First-principles data

crystal; space group; system; functional; remark; ΔH_f [eV atom⁻¹]; experimental value
AlxIr1−xF3 (x = 0.75); R-3c, No. 167; random substitutional alloy; DFT-r2SCAN; -; -3.26; -
cubic Ga4As3N; P-43m, No. 215; -; DFT-r2SCAN; -; -0.28; -
RuSi0.375Ge0.625; P213; random alloy; DFT-r2SCAN; -; -0.40; -
tetragonal MoO5P; P4/n, No. 85; -; r²SCAN+U+rVV10; -; -2.24; -
D019 Ir3Mo; -; -; DFT-r2SCAN; -; -0.36; -
InxGa1−xP (x = 0.754); F-43m, No. 216; random substitutional alloy; r²SCAN+rVV10; -; -0.38; -
GexPt1−xTe (x = 0.933); R3m, No. 160; random substitutional alloy; r²SCAN+rVV10; -; -0.03; -
orthorhombic RbSH·H2O; Cmc21, No. 36; -; r²SCAN+rVV10; -; -0.98; -
CoTi4S8; C2/m; -; DFT-r2SCAN; -; -1.43; -
YCrxP1−xO4 (x = 0.25); I41/amd, No. 141; random substitutional alloy; r²SCAN+U; -; -3.24; -
triclinic YPSe3S; P-1, No. 2; -; r²SCAN+rVV10; -; -1.04; -
monoclinic GaAgTeSe; Cc, No. 9; -; r²SCAN+rVV10; -; -0.40; -
ZnS1−xOx (x = 0.067); P63mc, No. 186; random substitutional alloy; DFT-r2SCAN; -; -1.00; -
orthorhombic Ni2Tl3F7; Cmmm, No. 65; -; r²SCAN+U+rVV10; -; -2.12; -
Pd2Ge0.476As0.524; P-62m; random alloy; DFT-r2SCAN; -; -0.45; -
rhombohedral Bi8Se3; R-3m, No. 166; -; r²SCAN+rVV10; -; -0.19; -
TaxNb1−xON (x = 0.5); P21/c, No. 14; random substitutional alloy; DFT-r2SCAN; -; -2.08; -
rhombohedral TcLi2I6; R-3, No. 148; -; r²SCAN+rVV10; -; -0.75; -
monoclinic PuCu2Br8; C2/m, No. 12; -; r²SCAN+rVV10; -; -0.85; -
SbxBi1−xTe (x = 0.25); P-3m1, No. 164; random substitutional alloy; r²SCAN+rVV10; -; -0.20; -
orthorhombic RuCaO4; Pbcn, No. 60; -; DFT-r2SCAN; -; -1.82; -
tetragonal SnCdAg2Te4; I-42m, No. 121; -; r²SCAN+rVV10; -; -0.22; -
orthorhombic AlGaZnO4; Imma, No. 74; -; DFT-r2SCAN; -; -2.45; -
ZnSnxSi1−xP2 (x = 0.625); I-42d, No. 122; random substitutional alloy; DFT-r2SCAN; -; -0.31; -
W0.25Mo0.75; Im-3m; random alloy; DFT-r2SCAN; -; 0.00; -
monoclinic MgSr2I6; C2/m, No. 12; -; r²SCAN+rVV10; -; -1.67; -
emplectite (CuBiS2); -; -; r²SCAN+rVV10; -; -0.37; formation enthalpy = -138.2 kJ/mol, or -0.3581 eV/atom (298 K, EMF)
BxAl1−xN (x = 0.875); P63/mmc, No. 194; random substitutional alloy; r²SCAN+rVV10; The cell didn't keep the structure that is given, since its atoms moved up to 1.1 Å from their sites, so its values are those of a distorted form; -1.30; -
TexSe1−xO3 (x = 0.875); R-3c, No. 167; random substitutional alloy; DFT-r2SCAN; -; -0.83; -
BaPtAs2; Cmcm; -; DFT-r2SCAN; -; -0.97; -
InxAl1−xP (x = 0.492); F-43m, No. 216; random substitutional alloy; r²SCAN+rVV10; -; -0.53; -
Hf4CN3; Pm-3m; -; DFT-r2SCAN; -; -1.73; -